Simulation summary

HISS predicts that the (0 0 1) facet of tetragonal HfCo₄Ge₆ in I4̄2m (12.8 Å film) (remark: doubtful: it includes the strain energy of another functional's geometry) has a surface energy of 1.58 J/m².
PET-OMat-S (machine-learned potential) gives the neutral Mo vacancy (V_Mo) (next to 4 S and 2 Te) in monoclinic ordered MoS₁.₅Te₀.₅ in C2/m (24-atom cell, from the pure elements) (remark: doubtful: it includes the strain energy of another functional's geometry) a defect formation energy of 4.73 eV.
LDA predicts that the (001) surface of Au8In2Ge in Immm (11.8 Å film) has a calculated band gap of 0.00 eV.
r²SCAN predicts that Zn substituting for Ag in Ag2SeO4 in Fddd (1 in 8) (remark: doubtful: the result may have an error that comes from the set-up or the analysis) has a mean distance from the doped site to its 6 nearest neighbours of 2.276 Å.
PBEsol predicts that a Ti atom occupying an In lattice site (Ti_In) in B1 InP (1 in 16) has a density of states within about 0.4 eV of the Fermi level of 0.456 states/eV per atom.
PET-OMat-S (machine-learned potential) gives neutral antisite K on the Cs sublattice (K_Cs) (site 3 of 3) in monoclinic Cs₃KAg₂Sb₂ in Pm (32-atom cell, from the pure elements) a defect formation energy of 0.10 eV.
r²SCAN predicts that the (1 1 0) facet of tetragonal NbCuAl in I4mm (16.2 Å film) has a mean distance to the nearest neighbour of 2.561 Å, a distance between the film's outermost nuclei of 14.44 Å and a shortest distance between two atoms of 2.432 Å.
PBEsol predicts that a Cu atom occupying a Pd lattice site (Cu_Pd) in cubic SrPd₄In in F4̄3m (1 in 16) has a density of states within about 0.4 eV of the Fermi level of 0.429 states/eV per atom.
HSEsol gives the (1 1 0) facet of cubic MgZrZn₂ in Fm3̄m (6.9 Å film) (remark: doubtful: it includes the strain energy of another functional's geometry) a surface energy of 1.42 J/m².
HSEsol gives a Ta atom occupying a Nb lattice site (Ta_Nb) (site 1 of 3) in tetragonal Zr₃Nb₃C₂N₄ in P4mm (1 in 12) a density of states within about 0.4 eV of the Fermi level of 0.288 states/eV per atom.
HSE06 predicts that vacancy-ordered double perovskite Rb₂ZrCl₆ has a calculated smallest direct gap of 5.008 eV.
rSCAN gives cubic PbAlO₃ in Pm3̄m a volume of 10.5 Å³ per atom.
HSE06 gives the (101̄0) facet of hexagonal Sc₃ZnAl₃Si₂ in P6̄2m (17.4 Å film) a density of states within about 0.2 eV of the Fermi level of 0.306 states/eV per atom.
r²SCAN predicts that MoNi3 in P63/mmc has a lattice constant a of 5.030 Å and a lattice constant c of 4.229 Å.
PBEsol predicts that neutral antisite Rh on the Au sublattice (Rh_Au) (4-fold site) in tetragonal Ca₂RhAu₃Ga₄ in P4̄m2 (30-atom cell) has a density of states within about 0.4 eV of the Fermi level of 0.384 states/eV per atom.
LDA predicts that the (0 1 0) facet of MnP-type IrSi (6.5 Å film) (remark: doubtful: it includes the strain energy of another functional's geometry) has a surface energy of 2.38 J/m².
HSEsol predicts that a nanosheet of TiMo₄S₈Se₂ (remark: doubtful) has an electron affinity of 5.71 eV.
HSE06 predicts that the (1 0 1) facet of tetragonal BaPt₄Al₄ in I4/m (8.2 Å film) has a work function of 3.92 eV.
HSE06 predicts that the (100) surface of CsNa2TaS4 in I-42m (10.8 Å film) has an electron affinity of 3.02 eV.
PBEsol gives orthorhombic HfAs in Cmcm a volume of 18.8 Å³ per atom.
r²SCAN predicts that cubic FeAl in Pm3̄m (remark: doubtful) has a net spin moment of the cell of 12.44 μB.
HISS gives the neutral Ag vacancy (V_Ag) (site 2 of 5) in monoclinic Ag₅Al₇ in Pm (24-atom cell) a density of states within about 0.4 eV of the Fermi level of 0.276 states/eV per atom.
r²SCAN gives triclinic BiNbO₄ in P1̄ an energy of formation of -2.30 eV per atom.
MS-B86bl gives a Zr atom occupying an Y lattice site (Zr_Y) in orthorhombic YCo₂Ga₂ in Cmme (1 in 6) a density of states within about 0.4 eV of the Fermi level of 0.678 states/eV per atom.